Simulation summary

## the reaction SiH2OC(CH3)(CHC(CH3)(O))* → SiHOC(CH3)(CHC(CH3)(O))* + H* on Co/Si-terminated CoSi(100)
harmonic transition-state theory on RPBE//rev-vdW-DF2 results
log10(kf/s⁻¹) at 200 °C: 8.6
log10(kf/s⁻¹) at 300 °C: 9.5
log10(kf/s⁻¹) at 400 °C: 10.2

## reaction Mo(CH2CHCH2)4* + O* → Mo(CH2CHCH2)3(CH2CHCH)* + OH* on the Mo(110) surface
harmonic transition-state theory on optB88-vdW//rev-vdW-DF2 results
remark: the same calculation in rev-vdW-DF2 missed its lab check on barriers
log10(kf/s⁻¹) at 200 °C, per site at unit coverages: -1.4
log10(kf/s⁻¹) at 300 °C, per site at unit coverages: 0.9
log10(kf/s⁻¹) at 400 °C, per site at unit coverages: 2.6
log10 of the site-normalized backward rate constant in s⁻¹ at unit coverages, 300 °C: -24.6

## surface reaction CH3CH_ads → CH3_ads + CH_ads on tetragonal MoSi2(112), Si termination
harmonic transition-state theory on r²SCAN+rVV10//rev-vdW-DF2 results
remark: the same calculation in rev-vdW-DF2 missed its lab check on barriers
log10(kf/s⁻¹) at 200 °C: -6.3
log10(kf/s⁻¹) at 300 °C: -2.9
log10(kf/s⁻¹) at 400 °C: -0.5

## Pt(CH3)3(ads) → Pt(CH3)2(ads) + CH3(ads) on PtSi(011) with Si termination, axes b < a < c
harmonic transition-state theory on optB88-vdW//rev-vdW-DF2 results
remark: the same calculation in rev-vdW-DF2 missed its lab check on barriers; no saddle was found on the path
log10(kf/s⁻¹) at 200 °C: 13.0
log10(kf/s⁻¹) at 300 °C: 13.1
log10(kf/s⁻¹) at 400 °C: 13.1

## Cl loss from Si2Cl6* to give SiCl2SiCl3* and Cl* on the Si-terminated (111) facet of CoSi2 already carrying 2.7 Co adatoms per nm², 1.12 nm² surface supercell
harmonic transition-state theory on r²SCAN+rVV10//rev-vdW-DF2 results
remark: the same calculation in rev-vdW-DF2 missed its lab check on clean surfaces' barriers; may include the slab's own magnetism; DFT didn't follow the whole path; the saddle is mainly another motion than the bond's breaking
log10(kf/s⁻¹) at 200 °C: 11.4
log10(kf/s⁻¹) at 300 °C: 11.6
log10(kf/s⁻¹) at 400 °C: 11.7
log10 of the reaction probability per gas-surface collision at 300 °C: 0.0

## the reaction NbCl* → Nb* + Cl* on Si-terminated NbSi2(10-12)
harmonic transition-state theory on RPBE//rev-vdW-DF2 results
log10(kf/s⁻¹) at 200 °C: -2.5
log10(kf/s⁻¹) at 300 °C: 0.1
log10(kf/s⁻¹) at 400 °C: 1.9

## the reaction Ti(NH2)I3* → Ti(NH2)I2* + I* on N/Ti-terminated TiN(100)
harmonic transition-state theory on r²SCAN+rVV10//rev-vdW-DF2 results
remark: the same calculation in rev-vdW-DF2 missed its lab check on barriers; no saddle was found on the path
log10(kf/s⁻¹) at 200 °C: 7.3
log10(kf/s⁻¹) at 300 °C: 8.5
log10(kf/s⁻¹) at 400 °C: 9.4
log10 of the site-normalized backward rate constant in s⁻¹ at unit coverages, 300 °C: 12.8

## CH2CH* → CH2* + CH* on Al/Ni-terminated NiAl(110)
harmonic transition-state theory on r²SCAN+rVV10//rev-vdW-DF2 results
remark: the same calculation in rev-vdW-DF2 missed its lab check on barriers
log10(kf/s⁻¹) at 200 °C: 1.1
log10(kf/s⁻¹) at 300 °C: 3.2
log10(kf/s⁻¹) at 400 °C: 4.7
log10 of the site-normalized backward rate constant in s⁻¹ at unit coverages, 300 °C: 6.3